When the complex formed by oxygen-site carbon and oxygen-site fluorine in baddeleyite-type hafnium dioxide (charge +2, at a 3-fold site of O, C1 symmetry, local vibrational mode: the only one, mainly a stretch of O-C) is calculated with r2SCAN, the share of the mode's kinetic energy (on the defect's C) is 0.70 and the share of the mode's kinetic energy (on an O 1.46 Å from the defect's C) is 0.26. We ran r2SCAN on a native nitrogen interstitial in wurtzite gallium(III) nitride [P63mc] (charge -1, Cs symmetry, local vibrational mode: the 3rd highest of 5) and found that its share of the mode's kinetic energy (on the defect's N) is 0.86, its share of the mode's kinetic energy (on a Ga 1.84 Å from the defect's N, the higher in share of 2 such) is 0.04, its share of the mode's kinetic energy (on a Ga 1.84 Å from the defect's N, the lower in share of 2 such) is 0.04 and its angle of the motion from the c axis (for the defect's N) is 90 degrees. When the complex formed by silicon-site boron and a potassium interstitial defect in alpha-quartz silicon dioxide [P3221] (charge 0, C1 symmetry, local vibrational mode: the 2nd highest of 2, in a phonon gap) is calculated with r2SCAN (remark: the structure may be metastable in r2SCAN; may lie within the host's longitudinal optical band), the share of the mode's kinetic energy (on the defect's B) is 0.64, the share of the mode's kinetic energy (on a nearby Si) is 0.10, the share of the mode's kinetic energy (on an O 1.43 Å from the defect's B) is 0.04, the share of the mode's kinetic energy (on an O 1.44 Å from the defect's B) is 0.04, the share of the mode's kinetic energy (on an O 1.51 Å from the defect's B) is 0.02 and the angle of the motion from the c axis (for the defect's B) is 73 degrees. When the complex formed by a native carbon interstitial and a native carbon interstitial in cubic diamond (carbon) (charge +1, C2h symmetry, local vibrational mode: the 5th highest of 5 found about its light atoms) is calculated with r2SCAN (remark: the defect has a further local mode, which wasn't calculated), the share of the mode's kinetic energy (on a C 1.33 Å from the defect's C, the highest in share of 4 such) is 0.12, the share of the mode's kinetic energy (on a C 1.33 Å from the defect's C, the 2nd highest in share of 4 such) is 0.12, the share of the mode's kinetic energy (on a C 1.33 Å from the defect's C, the 3rd highest in share of 4 such) is 0.12, the share of the mode's kinetic energy (on a C 1.33 Å from the defect's C, the 4th highest in share of 4 such) is 0.12, the share of the mode's kinetic energy (on one of the defect's two C) is 0.10 and the share of the mode's kinetic energy (on the other of the defect's two C) is 0.10. When C on O's site next to Sr on Hf's site in HfZrO4 [Pc] (polar orthorhombic phase, Hf and Zr in alternate (001) planes, charge +4, at a 3-fold site of O, C1 symmetry, local vibrational mode: the 4th highest of 5) is calculated with r2SCAN (remark: the structure changed as it relaxed), the share of the mode's kinetic energy (on the defect's C) is 0.71, the share of the mode's kinetic energy (on an O 1.29 Å from the defect's C) is 0.12, the share of the mode's kinetic energy (on an O 1.27 Å from the defect's C) is 0.09 and the share of the mode's kinetic energy (on an O 1.28 Å from the defect's C) is 0.07. When the complex formed by yttrium-site aluminum and yttrium-site silicon in C-type yttrium(III) oxide (charge -1, C1 symmetry, local vibrational mode: the 4th highest of 5 found about its light atoms, mostly of atoms other than the defect's Si and Al) is calculated with r2SCAN (remark: the structure may be metastable in r2SCAN; may lie within the host's longitudinal optical band), the share of the mode's kinetic energy (on an O 1.82 Å from the defect's Al) is 0.04. When the complex formed by arsenic-site silicon and a hydrogen interstitial defect in zincblende gallium(III) arsenide [F-43m] (charge 0, nearly C3v symmetry, local vibrational mode: the 4th highest of 6) is calculated with r2SCAN, the share of the mode's kinetic energy (on the defect's Si) is 0.62, the share of the mode's kinetic energy (on the defect's H) is 0.16, the share of the mode's kinetic energy (on a Ga 1.70 Å from the defect's H) is 0.09, the share of the mode's kinetic energy (on a Ga 2.37 Å from the defect's Si) is 0.05 and the angle of the motion from a ⟨111⟩ direction (for the defect's Si) is 6 degrees. When a carbon interstitial defect in monoclinic gallia (charge +4, Cs symmetry, local vibrational mode: the 4th highest of 4 found about its light atoms) is calculated with r2SCAN (remark: further local modes may be missing; may lie within the host's longitudinal optical band), the share of the mode's kinetic energy (on the defect's C) is 0.71, the share of the mode's kinetic energy (on an O 1.29 Å from the defect's C, the higher in share of 2 such) is 0.08, the share of the mode's kinetic energy (on an O 1.30 Å from the defect's C) is 0.08 and the share of the mode's kinetic energy (on an O 1.29 Å from the defect's C, the lower in share of 2 such) is 0.06. We ran r2SCAN on the complex formed by silicon-site arsenic and antisite carbon on the silicon sublattice in 4H-silicon carbide [P63mc] (4H polytype, charge +1, C1 symmetry, local vibrational mode: the 3rd highest of 6 found about its light atoms, mostly of atoms other than the defect's C, in a phonon gap) (remark: the defect has a further local mode, which wasn't calculated) and found that its share of the mode's kinetic energy (on a nearby C, the higher in share of 2 such) is 0.16, its share of the mode's kinetic energy (on a C 1.68 Å from the defect's C) is 0.14, its share of the mode's kinetic energy (on a C 1.67 Å from the defect's C, the higher in share of 2 such) is 0.12, its share of the mode's kinetic energy (on a C 1.67 Å from the defect's C, the lower in share of 2 such) is 0.11, its share of the mode's kinetic energy (on a nearby C, the lower in share of 2 such) is 0.03 and its share of the mode's kinetic energy (on a C 1.69 Å from the defect's C) is 0.03. When C on N's site next to C on Si's site in β-Si3N4 [P63/m] (charge +1, C1 symmetry, local vibrational mode: the highest of 4, in a phonon gap) is calculated with r2SCAN (remark: the structure may be metastable in r2SCAN), the share of the mode's kinetic energy (on an N 1.49 Å from the defect's C) is 0.02. When Mg on Al's site next to interstitial H in alpha-Al2O3 [R-3c] (charge 0, C1 symmetry, local vibrational mode: the 3rd highest of 3, a bend or wag of H across its bond to O) is calculated with r2SCAN, the share of the mode's kinetic energy (on the defect's H) is 0.81, the share of the mode's kinetic energy (on an O 1.00 Å from the defect's H) is 0.08 and the angle of the motion from the c axis (for the defect's H) is 68 degrees. When the complex formed by substitutional carbon and a carbon interstitial defect in silicon-I (charge 0, D2d symmetry, local vibrational mode: the 2nd highest of 3, 2-fold degenerate) is calculated with r2SCAN (remark: the ground state's spin is unsure), the share of the mode's kinetic energy (on one of the defect's two C) is 0.40, the share of the mode's kinetic energy (on the other of the defect's two C) is 0.40, the share of the mode's kinetic energy (on a Si 1.90 Å from the defect's C, the highest in share of 4 such) is 0.05, the share of the mode's kinetic energy (on a Si 1.90 Å from the defect's C, the 2nd highest in share of 4 such) is 0.05, the share of the mode's kinetic energy (on a Si 1.90 Å from the defect's C, the 3rd highest in share of 4 such) is 0.05 and the share of the mode's kinetic energy (on a Si 1.90 Å from the defect's C, the 4th highest in share of 4 such) is 0.05. We ran r2SCAN on indium-site phosphorus in bixbyite indium sesquioxide (charge +2, C2 symmetry, local vibrational mode: the 2nd highest of 4) and found that its share of the mode's kinetic energy (on the defect's P) is 0.43, its share of the mode's kinetic energy (on an O 1.59 Å from the defect's P, the higher in share of 2 such) is 0.14, its share of the mode's kinetic energy (on an O 1.59 Å from the defect's P, the lower in share of 2 such) is 0.14, its share of the mode's kinetic energy (on an O 1.56 Å from the defect's P, the higher in share of 2 such) is 0.12, its share of the mode's kinetic energy (on an O 1.56 Å from the defect's P, the lower in share of 2 such) is 0.12 and its angle of the motion from a ⟨100⟩ direction (for the defect's P) is 0 degrees. We ran r2SCAN on Si on Zr's site next to interstitial H in monoclinic ZrO2 [P21/c] (charge -1, C1 symmetry, local vibrational mode: the 3rd highest of 6) and found that its share of the mode's kinetic energy (on an O 1.64 Å from the defect's Si) is 0.50, its share of the mode's kinetic energy (on the defect's H) is 0.25, its share of the mode's kinetic energy (on an O 1.63 Å from the defect's Si) is 0.11 and its share of the mode's kinetic energy (on the defect's Si) is 0.10. When the complex formed by germanium-site phosphorus and a hydrogen interstitial defect in zincblende Si0.5Ge0.5 (an ordered alloy, charge 0, C3v symmetry, local vibrational mode: the highest of 4, mainly a stretch of Si-H) is calculated with r2SCAN, the share of the mode's kinetic energy (on the defect's H) is 0.97, the share of the mode's kinetic energy (on a Si 1.54 Å from the defect's H) is 0.03 and the angle of the motion from a ⟨111⟩ direction (for the defect's H) is 0 degrees. When a vacancy of B next to interstitial H in h-BN [P63/mmc] (at the measured lattice, charge 0, Cs symmetry, local vibrational mode: the only one, mainly a stretch of N-H) is calculated with r2SCAN, the share of the mode's kinetic energy (on the defect's H) is 0.93, the share of the mode's kinetic energy (on an N 1.02 Å from the defect's H) is 0.07 and the angle of the motion from the c axis (for the defect's H) is 88 degrees. We ran r2SCAN on the complex formed by a vacant tin site and a hydrogen interstitial defect in rutile stannic oxide [P42/mnm] (charge -3, C1 but nearly Cs symmetry, local vibrational mode: the 2nd highest of 3 found about its light atoms, a bend or wag of H across its bond to O) (remark: further local modes may be missing) and found that its share of the mode's kinetic energy (on the defect's H) is 0.88, its share of the mode's kinetic energy (on an O 0.98 Å from the defect's H) is 0.11 and its angle of the motion from the c axis (for the defect's H) is 61 degrees. We ran r2SCAN on the complex formed by a hydrogen interstitial defect and a native nitrogen interstitial in wurtzite aluminum nitride (charge 0, C1 symmetry, local vibrational mode: the highest of 4, mainly a stretch of N-H) and found that its share of the mode's kinetic energy (on the defect's H) is 0.94, its share of the mode's kinetic energy (on the defect's N) is 0.06 and its angle of the motion from the c axis (for the defect's H) is 85 degrees. We ran r2SCAN on the complex formed by substitutional boron and a hydrogen interstitial defect in diamond-cubic germanium (at the measured lattice, charge 0, C3v symmetry, local vibrational mode: the 2nd highest of 4, 2-fold degenerate) and found that its share of the mode's kinetic energy (on the defect's B) is 0.86 and its share of the mode's kinetic energy (on the defect's H) is 0.09. We ran r2SCAN on a nitrogen interstitial defect in InGaZnO4 (IGZO) [P2/m] (Ga and Zn ordered in rows, charge +2, C1 symmetry, local vibrational mode: the 3rd highest of 3 found about its light atoms, mostly of atoms other than the defect's N) (remark: further local modes may be missing) and found that its share of the mode's kinetic energy (on an O 1.37 Å from the defect's N) is 0.45, its share of the mode's kinetic energy (on an O 1.34 Å from the defect's N) is 0.37 and its share of the mode's kinetic energy (on the defect's N) is 0.04.